First-principles data

| compound | symmetry | case | theory | remark | result |
|---|---|---|---|---|---|
| amorphous SiO2 with a surface OH density of 4.1 nm⁻² | - | reaction O-H* + O-GaCl2* → (O)2GaCl* + HCl (later ligand exchange; following O-H* + GaCl3 → O-GaCl2* + HCl; the grafted Ga is bonded to one O and one OH of the surface), 1.45 nm² cell | rev-vdW-DF2//r2SCAN+rVV10 | r2SCAN+rVV10 missed its lab check on barriers; one patch of a glass that a learned potential made | reaction barrier 1.35 eV |
| monoclinic As2Se3 | P2_1/c, no. 14 | lithium incorporated on the arsenic sublattice (LiAs), on the 4e site with 3 Se neighbours at a mean 2.42 Å | G₀W₀@r2SCAN + r2SCAN+rVV10 relaxation energies | not converged with the cell's size; not checked against measurements | (2+/0) thermodynamic transition level above the valence band edge 0.59 eV |